First-principles data

According to GGA-PBEsol, Sc5Al2N7 (space group C2/m, #12) (-1% (001) biaxial strain) has a maximum distance from N to its first-shell neighbors of 2.251 Å and a lattice strain perpendicular to the (001) planes of 0.598 %. At the GGA-PBE level, Ti2N2O (space group Cmc21, #36) shows a maximum distance from N to its first-shell neighbors of 1.929 Å. At the GGA-PBEsol level, beta-NaFeO2-type MgSiN2 shows a maximum distance from N to its first-shell neighbors of 1.763 Å. At the r²SCAN level, Ta2Nb3N5 (space group C2/m) (at 16 GPa) shows a maximum distance from N to its first-shell neighbors of 2.299 Å and a relative volume change of -4.423 %. At the r²SCAN level, InAl2N3 (space group Cmc21, #36) (-2% (001) biaxial strain) shows a maximum distance from N to its first-shell neighbors of 1.895 Å and a lattice strain perpendicular to the (001) planes of 1.180 %. At the GGA-PBEsol level, ordered Ge1.5Si1.5N4 (space group Pm, #6) (+1.5% uniaxial deformation along [100]) shows a maximum distance from N to its first-shell neighbors of 1.854 Å and an average transverse strain of -0.425 %. At the GGA-PBE level, ZrNb2N3 (space group Immm, #71) shows a maximum distance from N to its first-shell neighbors of 2.305 Å. At the GGA-PBEsol level, ZnGa6SiN8 (space group Pm, #6) (pressure: 12 GPa) shows a maximum distance from N to its first-shell neighbors of 2.044 Å and a relative volume change of -5.406 %. According to GGA-PBE, ordered Sc0.125In0.875N (space group C2/m, #12) (-1% uniaxial deformation along [001]) has a maximum distance from N to its first-shell neighbors of 2.375 Å and an average transverse strain of 0.253 %. According to r²SCAN, Ta3N5 (space group Imm2, #44) has a maximum distance from N to its first-shell neighbors of 2.336 Å. At the GGA-PBEsol level, Ga2AlN3 (space group Immm, #71) (-3% uniaxial deformation along [100]) shows a maximum distance from N to its first-shell neighbors of 2.116 Å and an average transverse strain of 0.641 %. According to GGA-PBE, ordered ZnSn0.25Ge0.25Si0.5N2 (space group P1, #1) has a maximum distance from N to its first-shell neighbors of 2.111 Å.